DFT results

With DD-r²SCAN, we obtain for Sc_Ge in tetragonal germanium oxide (spin-polarized, total moment 1 μB at charge state 0 and 0 μB at charge state -1) (remark: the carrier changes its orbital on the way; from an extrapolated curve; such barriers missed their lab check, and real ones can be far lower) an electron capture barrier from Marcus theory (initial charge state 0) of 1.31 eV, a hole capture barrier Eb (classical, CCD, initial charge state q = -1) of 0.03 eV and a Marcus-theory energy barrier to hole capture, initial charge -1 of 0.04 eV.
With DD-r²SCAN, we obtain for the Zr_Si-Al_Si associate in low quartz (silicon(IV) oxide) (spin-polarized, total moment 1 μB at charge state 0 and 0 μB at charge state -1) (remark: the pair isn't bound at some charges; such barriers missed their lab check, and real ones can be far lower) a Marcus-theory energy barrier to hole capture, initial charge -1 of 0.44 eV.
With HISS, we obtain for the Pt_Si-In_Si associate in elemental silicon-I (spin-polarized, total moment 1 μB at charge state 0 and 0 μB at charge state -1) (remark: other motions may carry the capture; such barriers missed their lab check, and real ones can be far lower) a Marcus-theory energy barrier to hole capture, initial charge -1 of 0.57 eV.
Calculations on Cd_Ga in monoclinic gallia (Ga site in a shell of 6 O, mean radius 2.00 Å, charge states 0 and -1 with net moments of 1 μB and 0 μB respectively) with HISS (remark: the host also self-traps holes; such barriers missed their lab check, and real ones can be far lower) yield a Marcus-theory energy barrier to hole capture, initial charge -1 of 0.01 eV.